Simulation summary

## VOBr2I (No. 12)
r2SCAN+D3(BJ) results
mean distance from V to its 2 nearest neighbours: 1.796 Å